Computed values

r²SCAN+rVV10//rev-vdW-DF2 gives Al(N(CH3)2)2(iPr-amd) adsorbed on Al/Ni-terminated NiAl(110) (iPr-amd: N,N'-diisopropylacetamidinate) (remark: the same calculation in rev-vdW-DF2 missed its lab check on binding energies) a harmonic free energy of adsorption at 10 Pa (200 °C) of -0.30 eV, a harmonic free energy of adsorption at 10 Pa (300 °C) of 0.07 eV and a harmonic free energy of adsorption at 10 Pa (400 °C) of 0.44 eV.